{"formula": "HfSSe", "sg": "No. 11", "case": "nanosheet, N = 3 layers", "xc": "r²SCAN+D3(BJ)", "remark": "doubtful: the result may have an error that comes from the set-up or the analysis", "m_e* [mₑ]": 0.43}
{"formula": "ZrSSe", "sg": "No. 12", "xc": "PBE+D3(BJ)", "V/N [Å³ per atom]": 23.2}
{"formula": "NbSSe", "sg": "No. 187", "case": "neutral missing Nb atom (V_{Nb}) (next to 6 Se), 24-site supercell, all Δμ = 0 relative to the elemental phases", "xc": "MACE-MPA-0 (machine-learned potential)", "remark": "doubtful: it includes the strain energy of another functional's geometry", "formation energy E_f [eV]": 4.29}
{"formula": "ordered Hf0.5Ti0.5Si1.5Ge0.5", "sg": "No. 8", "case": "substitutional Mo on the Ti site (Mo_{Ti}) (site 1 of 2), 1 of 4 replaced", "xc": "r²SCAN", "lattice parameter a [Å]": 7.234, "b lattice parameter [Å]": 7.253, "c lattice constant [Å]": 7.348, "average nearest-neighbor distance at the 10-coordinate dopant site [Å]": 2.694, "relative change in mean atomic volume [%]": -0.337}
{"formula": "PdPtSi2", "sg": "No. 26", "xc": "GGA-PBEsol", "DOS within ~0.2 eV of E_F [states/eV per atom]": 0.251}
{"formula": "ordered Al0.25In0.75Sb", "sg": "No. 221", "xc": "RPBE", "remark": "doubtful", "DOS within ~0.4 eV of E_F [states/eV per atom]": 0.547}
{"formula": "Mo3ZrSe3Te5", "sg": "No. 6", "case": "nanosheet, N = 2 layers", "xc": "vdW-DF-C09", "DOS within ~0.2 eV of E_F [states/eV per atom]": 0.450}
{"formula": "Zr2HfS6", "sg": "No. 164", "case": "neutral S self-interstitial (S_{i}), 36-site supercell, all Δμ = 0 relative to the elemental phases", "xc": "GGA-PBEsol", "remark": "doubtful", "formation energy E_f [eV]": 0.54}